At the r²SCAN+D3(BJ) level, ScAlO3 perovskite (Pnma) shows a formation enthalpy of -3.63 eV atom⁻¹.